DFT results

formula & symmetry & system & theory & remark & result \\
\hline
TlHF2 & P63/mmc, #194 & - & DFT (r2SCAN) & - & hole mass (harmonic mean over directions) 2.888 m_e; shear modulus (Hill average) 1.56 GPa; Young's modulus (Hill average) 4.57 GPa; elastic constant C11 27.81 GPa; elastic constant C12 21.99 GPa \\
pyrite-type SiN2 & - & +1.2% uniaxial strain parallel to [001] & hybrid DFT (HSE06) & doubtful & hole mass (harmonic mean over directions) 0.666 m_e \\
Ta2SnO6 & C2/m, #12 & under biaxial strain of -1.6% in the (001) plane & DFT (r2SCAN) & - & hole mass (harmonic mean over directions) 1.646 m_e; energy relative to the unstrained cell 5.609 meV/atom; mean in-plane stress, positive in tension -3.663 GPa \\
C2Cl4N3P & Cmcm, #63 & (001)-plane biaxial strain: +1%, cell clamped out of plane & rev-vdW-DF2 & - & hole mass (harmonic mean over directions) 1.778 m_e; energy relative to the unstrained cell 0.386 meV/atom; mean in-plane stress, positive in tension 0.335 GPa \\
CdSiN2 & I-42d, #122 & under biaxial strain of +1.2% in the (001) plane & GLLB-SC & doubtful & hole mass (harmonic mean over directions) 1.321 m_e \\
ordered CuI0.75Cl0.25 & P-43m, #215 & (001)-plane biaxial strain: -1.5%, cell clamped out of plane & GLLB-SC & - & hole mass (harmonic mean over directions) 0.465 m_e \\
Sr2TaNbN2O4 & P4cc, #103 & external pressure of 7.5 GPa & mTASK & doubtful & hole mass (harmonic mean over directions) 0.453 m_e \\
Cu2ZnSiO4 & C2/m, #12 & - & GAM & doubtful & hole mass (harmonic mean over directions) 2.415 m_e \\
lapieite (CuNiSbS3) & - & under biaxial strain of +1% in the (001) plane & DFT (r2SCAN) & - & hole mass (harmonic mean over directions) 0.939 m_e; energy relative to the unstrained cell 0.925 meV/atom; mean in-plane stress, positive in tension 0.905 GPa \\
rh-diindium trioxide & - & -1.5% uniaxial strain parallel to [1-100] & EV93 & doubtful & hole mass (harmonic mean over directions) 1.576 m_e \\
In2PbZnCl6 & R-3, #148 & - & DFT (r2SCAN) & - & hole mass (harmonic mean over directions) 1.803 m_e \\
WMoSSe3 & C2/m & - & r²SCAN+D3(BJ) & - & hole mass (harmonic mean over directions) 0.894 m_e \\
paraelectric thiourea (thiocarbamide) & - & - & HSE06+D3 & doubtful & hole mass (harmonic mean over directions) 1.355 m_e \\
SiC2N4 & Pn-3m & +3% biaxial strain in the (001) plane & hybrid DFT (HSE06) & doubtful & hole mass (harmonic mean over directions) 0.858 m_e \\
NaAlS2 & R-3m, #166 & - & mBJ & doubtful & hole mass (harmonic mean over directions) 0.902 m_e \\
GeBi2Te4 & R3m & R3m order with 30% unlike pairs & r²SCAN+rVV10 & doubtful: the gap is so narrow that the bands may be inverted & hole mass (harmonic mean over directions) 0.344 m_e \\